First-principles data

Compound & Symmetry & System & Functional & Remark & Result & observed \\
\hline
Bi2U & No. 129 & - & r2SCAN & not the ground state & D(E) averaged from about 0.2 eV below to about 0.2 eV above EF 0.820 states/eV per atom; near-EF spin polarization 55.14 %; maximum spin magnetic moment on a single atom 2.214 Bohr magnetons & ordered moment 2.1 μB (Cu2Sb type, for U, neutron diffraction) \\
Ga3In4Sb7 & No. 146 & neutral interstitial Sb, 28-atom host supercell, chemical potentials taken from the elemental phases & r2SCAN+D3(BJ) & doubtful & energy of formation 3.34 eV & - \\
Pt2La3Ca & No. 26 & (110) face, 4.3 Å slab & HSE06 & - & D(E) averaged from about 0.2 eV below to about 0.2 eV above EF 0.824 states/eV per atom & - \\
ZrICl & No. 12 & - & r2SCAN+D3(BJ) & - & mean atomic volume 27.0 A^3/atom & - \\
YSeF & No. 194 & (10-10) face, 3.5 Å slab & PET-MAD-S 1.6+D3(BJ) (machine-learned potential) & - & specific surface energy 0.77 J/m^2 & - \\
BeTe & No. 136 & I substitutional on Te, 1 of 16 replaced & r2SCAN & - & substitution energy E_sub 2.15 eV & - \\
Mg5Pd4Sn & P4/mmm & (110) surface, 4.4 Å film & PBEsol & - & specific surface energy 1.07 J/m^2 & - \\
Mg2SeTe & No. 8 & - & PBEsol & - & calculated largest gap near EF 2.026 eV; calculated E_gap (HOMO-LUMO) 2.026 eV & - \\
Cs2N3Br & No. 127 & neutral Br monovacancy, 24-atom host supercell, chemical potentials taken from the elemental phases & r2SCAN & - & energy of formation 4.55 eV & - \\
Ru4GeSi3 & No. 123 & (110) face, 4.1 Å slab & HSE06 & doubtful: it includes the strain energy of another functional's geometry & specific surface energy 1.95 J/m^2 & - \\
CuRbCl3 & No. 15 & neutral interstitial Li, simulation box of 40 atoms & HSE06 & - & calculated largest gap near EF 2.572 eV; calculated E_gap (HOMO-LUMO) 0.646 eV; cell spin magnetic moment 7 Bohr magnetons; maximum spin magnetic moment on a single atom 0.657 Bohr magnetons & - \\
SnInSr2 & No. 11 & (100) face, 18.7 Å slab & OFR2 & doubtful: it includes the strain energy of another functional's geometry & specific surface energy 0.70 J/m^2 & - \\
NbSeI3 & No. 15 & P substitutional on Se, 1 of 8 replaced & r2SCAN+D3(BJ) & - & lattice constant a 7.197 Å; b 13.97 Å; length of lattice vector c 13.75 Å; mean dopant-site bond length (CN = 3) 2.407 Å; relative variation of the volume per atom 0.315 % & - \\
W4TaS8Se2 & No. 8 & 2D slab, 2-layer & HSE06+D3(BJ) & - & E_vac − EF 5.85 eV & - \\
RhMnNb6 & No. 200 & neutral Mn antisite on the Nb site, simulation box of 32 atoms & r2SCAN & doubtful: the cells may be in different spin or electronic states, so their differences needn't come from the stated change & D(E) averaged from about 0.4 eV below to about 0.4 eV above EF 0.949 states/eV per atom; near-EF spin polarization -11.95 %; cell spin magnetic moment 11.8 Bohr magnetons; maximum spin magnetic moment on a single atom 3.329 Bohr magnetons & - \\
SnZrS4 & - & Bi substitutional on Sn in a sheet, 1 of 6 replaced & r2SCAN & - & E_vac − EF 6.83 eV & - \\
KCuSe & P63/mmc & (11-20) surface, 8.2 Å film & PBEsol & - & VBM depth below vacuum 3.92 eV & - \\
Na2TlFeO4 & P2/m & Hf substituting for Tl, 1 in 4 & optPBE-vdW & doubtful & cell spin magnetic moment 0.002 Bohr magnetons; maximum spin magnetic moment on a single atom 3.818 Bohr magnetons & - \\
K2NaCrH6 & Fm-3m & (110) surface, 8.5 Å film & GAM & - & maximum spin magnetic moment on a single atom 3.136 Bohr magnetons & - \\
In2Li2STe3 & No. 5 & Bi substitutional on Te (site 1 of 2), 1 of 12 replaced & r2SCAN & - & substitution energy E_sub 1.70 eV & - \\
PdK2F6 & No. 164 & Cu substitutional on Pd, 1 of 6 replaced & r2SCAN+rVV10 & - & substitution energy E_sub 1.27 eV & - \\
NiPt3Fe2 & No. 123 & (110) face, 7.6 Å slab & HSEsol & doubtful: it includes the strain energy of another functional's geometry & specific surface energy 2.23 J/m^2 & - \\
Pd2Te3 & R-3m & (11-20) surface, 8.2 Å film & PBEsol & - & D(E) averaged from about 0.2 eV below to about 0.2 eV above EF 0.481 states/eV per atom & - \\
HfMgO3 & No. 148 & neutral Mg monovacancy, simulation box of 70 atoms & r2SCAN & - & average nearest-neighbor outward relaxation at the defect site 0.169 Å; maximum host-atom displacement 0.230 Å & - \\
WZrSi & No. 62 & (100) face, 10.4 Å slab & PBEsol & - & E_vac − EF 3.28 eV & - \\
YSc6GaN8 & Pmm2 & neutral Sc vacancy (site 3 of 6), 32-atom cell, from the pure elements & HSE06 & doubtful: it includes the strain energy of another functional's geometry & energy of formation 10.47 eV & - \\
Bi3Te2S & P-3m1 & Cr substituting for Bi (next to 3 Bi), 1 in 18 & PBEsol & doubtful: the run may have ended in a false, metastable or unconverged electronic or spin state & cell spin magnetic moment 0.000 Bohr magnetons; maximum spin magnetic moment on a single atom 0.000 Bohr magnetons & - \\
IrNi2 & I4/mmm & (001) surface, 20.6 Å film & HSE12 & - & D(E) averaged from about 0.2 eV below to about 0.2 eV above EF 0.792 states/eV per atom & - \\
Co2TiP2 & No. 164 & (11-20) face, 7.2 Å slab & LDA & - & D(E) averaged from about 0.2 eV below to about 0.2 eV above EF 1.060 states/eV per atom & - \\
AgSrTeF & No. 129 & (100) face, 4.3 Å slab & GW (G₀W₀@r2SCAN) & - & calculated band gap 2.84 eV & - \\
Pt4Co3Mo2 & No. 12 & - & PET-OMat-S (machine-learned potential) & - & Debye characteristic temperature from elastic data 363.9 K & - \\
Sn5Ge7 & P3m1 & neutral Cu interstitial, 36-atom cell, Sn-rich & LAK & doubtful: it includes the strain energy of another functional's geometry & energy of formation 1.71 eV & - \\